Simulation summary

| Crystal | Symmetry | Case | Theory | Remark | Result |
|---|---|---|---|---|---|
| MoSi₂(101̄1) surface reaction MoOBr₃* → MoBr₃* + O* (hexagonal crystal structure, Si-terminated slab) | - | - | r2SCAN+rVV10//rev-vdW-DF2 | the same calculation in rev-vdW-DF2 missed its lab check; the surface itself rearranges; further bonds break past the saddle | forward barrier E_a,fwd, referenced to the adsorbed reactant 0.95 eV |
| zinc-blende gallium arsenide | F4̄3m | As-site O next to Ga-site Sn, in its lowest form at each charge | r2SCAN meta-GGA | the pair may not be bound | lowest eigenvalue of the elastic dipole tensor in charge state +2, with the Fermi level at the VBM (positive for lattice expansion) -3.2 eV; elastic dipole tensor, middle principal component, q = +2, E_F at VBM, positive if the defect expands the lattice -2.7 eV; largest principal value of the elastic dipole tensor in charge state +2 with the Fermi level at the VBM (positive for lattice expansion) 7.0 eV |